At the PBEsol level, In on Au's site at the 1/2⟨110⟩ 60° dislocation in Au (space group Fm-3m) (Burgers vector 1/2⟨110⟩, line along ⟨110⟩, glide plane (111), one defect per 8.7 Å of line) shows an In nearest-neighbour distance at the dislocation core of 2.82 Å, a Löwdin atomic charge of In at the dislocation core of -1.00 e, a distance r from the core center, most stable site of 5.2 Å and a ΔV/V (Voronoi) of its most favorable site in the clean core of 4.1 %.